Calculated properties

## monoclinic RbYGeSe3 (#11)
r²SCAN+rVV10 results
conduction-band effective mass: 0.42 m0